Simulation summary

r²SCAN+rVV10 gives Tl$_2$PtBr$_4$ [P4/mmm] an E$_f$ of -0.7 eV atom⁻¹.

r²SCAN+U gives LiFe$_2$OF$_5$ [I4$_1$md] an E$_f$ of -2.6 eV atom⁻¹.

r²SCAN+D4 gives ZrSiO4 [R-3m] an E$_f$ of -3.2 eV atom⁻¹. In experiments on ZrSiO4 (tetragonal, I41/amd), the formation enthalpy is -486.4 kcal/mol (298 K).

r²SCAN+rVV10 predicts that Th$_3$Pt$_2$Cl$_2$ [P$\bar{3}$m1] has an E$_f$ of -1.5 eV atom⁻¹.

r²SCAN+rVV10 predicts that CoFeS2 [Pccm] has an E$_f$ of -0.4 eV atom⁻¹.

r2SCAN gives TiPtGa [P6$_3$/mmc] (no spin) an E$_f$ of -0.9 eV atom⁻¹.

r2SCAN predicts that Sc$_3$Ta$_5$V$_{16}$ [P$\bar{4}$3m] (no spin) has an E$_f$ of 0.1 eV atom⁻¹.

optB86b-vdW predicts that PSI$_3$ [R3m] has an E$_f$ of 0.0 eV atom⁻¹.

r2SCAN gives Hf$_2$Rh$_2$BiAs [P$\bar{4}$m2] an E$_f$ of -0.9 eV atom⁻¹.

PBE predicts that SrHfN$_2$ [P4/nmm] has an E$_f$ of -1.4 eV atom⁻¹.

PBEsol predicts that MgCo4Sn [F-43m] has an E$_f$ of 0.0 eV atom⁻¹.

r2SCAN predicts that YIr2Ga3 [Cmmm] has an E$_f$ of -0.7 eV atom⁻¹.